First-principles data

N2 interstitial in amorphous InGaZnO4 by DD-PBE0 (remark: a learned potential made the glass; not checked against measurements; a lower hop is often missed; one hop doesn't show how mobile it is) => standard deviation across sites next to voids of the minimum single-jump diffusion barrier of N2 (q = 0) 0.92 eV